DFT results

aqueous-phase oxidation by peroxyacetic acid of the Si-Si bond in silicon modeled as a SiH2(OH)-SiH2F cluster, 3 extra explicit H2O, [etchant] = 1 M, multistep oxidation pathway
functional: ωB97M-V/C-PCM//B3LYP-D4
remark: this method missed its lab check
Gibbs energy barrier at 25 °C (largest rise from the reactants or any minimum reached first): 75.2 kJ/mol
log10 of the Eyring rate per bond in s⁻¹ (25 °C, 1 mol/L of etchant): -0.4

Ge–F bond cleavage in Ge(OH)3-F via acid hydrolysis with H3O⁺ in water, associative attack at 1 molar etchant, with 3 more water molecules included explicitly
functional: ωB97M-V/C-PCM//B3LYP-D4
remark: this method missed its lab check; probably too high, as the hydronium must stay beside the bond
Gibbs energy barrier at 25 °C (largest rise from the reactants or any minimum reached first): 72.1 kJ/mol
log10 of the Eyring rate per bond in s⁻¹ (25 °C, 1 mol/L of etchant): 0.2

the aqueous cleavage of the Zn-O bond of Zn(OH)(H2O)2-OGa(OH)2(H2O) (a cluster model of an oxide of In, Ga, Zn or Sn, such as IGZO or ITO) by F⁻, 3 further explicit waters, etchant at 1 mol/L, a path on which the metal first binds the new group
functional: LC-ωPBE-D3(BJ)/SMD//B3LYP-D4
remark: this method missed its lab check; the metal has fewer neighbors than in many solids, so may react far more easily than its film; the metal may hold too few waters; ωB97M-V's barriers on metals are below measured ones; forms with a further bridge, which can be much lower, were left out
Gibbs energy barrier at 25 °C (largest rise from the reactants or any minimum reached first): 36.5 kJ/mol
log10 of the Eyring rate per bond in s⁻¹ (25 °C, 1 mol/L of etchant): 6.4

aqueous cleavage of the Ge-S bond of Ge(OH)3-SGeH3 (a cluster model of sulfur-passivated germanium) by HF, associative attack at 1 molar etchant, with 3 more water molecules included explicitly
functional: LC-ωPBE-D3(BJ)/SMD//B3LYP-D4
remark: this method missed its lab check; a lower path may exist
Gibbs energy barrier at 25 °C (largest rise from the reactants or any minimum reached first): 79.7 kJ/mol
log10 of the Eyring rate per bond in s⁻¹ (25 °C, 1 mol/L of etchant): -1.2